Calculations on monoclinic Sn3CdO4 in Cm, monoclinic (lattice fixed to that of Sn3GeO4) with rev-vdW-DF2 yield a calculated band gap Eg of 0.00 eV.
Calculations on hexagonal GaB5N3P3 in P-6m2, hexagonal (2 GPa) with GFN1-xTB (tight binding) (remark: doubtful: it relaxed to a cell whose proportions differ from the given one's by over 8%) yield a calculated band gap Eg of 0.00 eV.